Crystal & Space group & Functional & Result \\
\hline
Cu4Pd5Pt2 & C2/m & r²SCAN & bare intraband plasma frequency ħω_p 3.60 eV; minimum unscreened plasma energy over polarizations 2.98 eV; lowest plasmon frequency 23.53 eV; negative of the ratio of the real to the imaginary part of the permittivity at 633 nm 0.66; percentage of solar radiation absorbed by an opaque slab 30 %; VLT (10 nm film) 24 % \\
PdAsTe & P213 & r²SCAN & bare intraband plasma frequency ħω_p 4.11 eV; lowest plasmon frequency 18.38 eV; percentage of solar radiation absorbed by an opaque slab 43 %; VLT (10 nm film) 22 %; interband ε2 averaged over 800–2500 nm 27 \\
Pt4Ag & I4/mmm & r²SCAN & bare intraband plasma frequency ħω_p 6.12 eV; minimum unscreened plasma energy over polarizations 4.87 eV; negative of the ratio of the real to the imaginary part of the permittivity at 633 nm 0.82; percentage of solar radiation absorbed by an opaque slab 25 %; VLT (10 nm film) 20 %; hyperbolic bandwidth 0.00 eV \\
WRu2Pt & P4/mmm & r²SCAN & bare intraband plasma frequency ħω_p 5.66 eV; minimum unscreened plasma energy over polarizations 5.29 eV; negative of the ratio of the real to the imaginary part of the permittivity at 633 nm 0.11; percentage of solar radiation absorbed by an opaque slab 32 %; VLT (10 nm film) 8 %; hyperbolic bandwidth 0.00 eV \\